[DFT-PBEsol] Li8Ag [I4/mmm, #139]: reflectance at 589 nm = 92.54 %, refractive index at 589 nm = 0.207, extinction coefficient at 589 nm = 3.104, refractive index at 193 nm = 0.535, extinction coefficient at 193 nm = 0.963
[DFT-r2SCAN] Sc4InGaC2 [R-3m]: density of states within about 0.2 eV of the Fermi level = 0.432 states/eV per atom